DFT results

According to HSE06-D3(BJ)//r²SCAN+rVV10, bis(ethylcyclopentadienyl)ruthenium adsorbed on a full inhibitor layer of (dimethylamino)trimethylsilane (bound by SiMe3(NMe2) + H* → SiC3H9* + C2H7N; 2.8 per nm²), less one molecule per cell, on amorphous SiO2 with 4.1 OH per 100 Å² of surface (1.45 nm² cell) (remark: not checked against measurements; one patch of a glass that a learned potential made; the slab has a lower form) has an E_ads of the molecule (negative = bound) of -0.84 eV.
According to HSE06-D3(BJ)//r²SCAN+rVV10, H2 adsorbed on β-Si3N4(0001) with 6.0 OH and 6.0 NH per nm², carrying the product of O-H* + MoF6 → O-MoF5* + HF (1.50 nm² cell) (remark: not checked against measurements; the slab has a lower form) has an E_ads of the molecule (negative = bound) of -0.06 eV.
At the r²SCAN+rVV10 level, NH3 adsorbed on a full inhibitor layer of aniline (bound by aniline → C6H6N* + ½ H2; 1.9 per nm²) on pristine Ru(0001) (1.57 nm² cell) (remark: this method missed its lab check on layers' densities and losses) shows an E_ads of the molecule (negative = bound) of -0.98 eV.
At the optB88-vdW//r²SCAN+rVV10 level, HfCl4 adsorbed on a full inhibitor layer of isopropanol (bound by iPrOH → C3H7O* + ½ H2; 4.0 per nm²) on pristine W(110) (1.48 nm² cell) (remark: not checked against measurements; it binds more strongly between the inhibitors) shows an E_ads of the molecule (negative = bound) of -0.49 eV.
At the optB88-vdW//r²SCAN+rVV10 level, MoO2Cl2 adsorbed on a full inhibitor layer of hexamethyldisilazane (bound by SiMe3(NHSiMe3) → Si2C6H18N* + ½ H2; 1.7 per nm²) on bare TiN(100) (1.78 nm² cell) (remark: not checked against measurements; its electronic state is in doubt) shows an E_ads of the molecule (negative = bound) of -3.29 eV.
According to ωB97M-V//r²SCAN+rVV10, methanesulfonic acid adsorbed on amorphous Al2O3 with 7.2 OH per 100 Å² of surface (1.11 nm² cell) (remark: not checked against measurements; one patch of a glass that a learned potential made; the slab has a lower form) has an E_ads of the molecule (negative = bound) of -1.41 eV.
At the optB88-vdW//r²SCAN+rVV10 level, RuO4 adsorbed on a full inhibitor layer of aniline (bound by aniline → C6H6N* + ½ H2; 5.4 per nm²) on bare Cu(111) (1.48 nm² cell) (remark: not checked against measurements) shows an E_ads of the molecule (negative = bound) of -0.66 eV.